{"formula": "CH2CHC(ads) on Ru(0001)", "xc": "optB88-vdW//rev-vdW-DF2", "remark": "the same calculation in rev-vdW-DF2 missed its lab check", "formation energy relative to CH4(g) and H2(g) [eV]": 2.32}
{"formula": "Ba-doped polar orthorhombic ZrO2 (Pca2₁) with Ba on 3.12% of cation sites and charge-compensating vacancies on 1.56% of O sites", "case": "(001) film, +2% biaxial strain, one Zr31BaO63 SQS", "xc": "r2SCAN+rVV10", "crystal volume per cation-sublattice site [Å^3]": 35.20, "mean polar displacement of the anions from their fluorite sites [Å]": 0.261, "mean biaxial stress (tension positive) [GPa]": 7.4}